Simulation summary

When UCs2F8 (Imm2) is calculated with r2SCAN, the F 2p electron count per atom (filled states) is 5.4 and the centroid of the occupied F 2p PDOS (E_VBM = 0) is -1.28 eV.